{"compound": "near-interfacial C DB (three back bonds to Si) with added H in a stack of SiO2 on {0001}-oriented 4H-SiC", "system": "0.9 Å inside 4H-SiC from interface 2, SiO2/4H-SiC on the (000-1) C face", "method": "DFT-r2SCAN", "remark": "one site in one model; a lower structure may be missing; the same calculation in HSE06 missed its lab check", "binding energy (positive if bound) relative to interstitial H 7.0 Å into the 4H-SiC (Fermi level at the VBM of 4H-SiC) [eV]": 3.03, "binding energy (positive if bound) relative to interstitial H 7.0 Å into the 4H-SiC (Fermi level at mid-gap of 4H-SiC) [eV]": 4.33, "binding energy (positive if bound) relative to interstitial H 7.0 Å into the 4H-SiC (Fermi level at the CBM of 4H-SiC) [eV]": 2.09}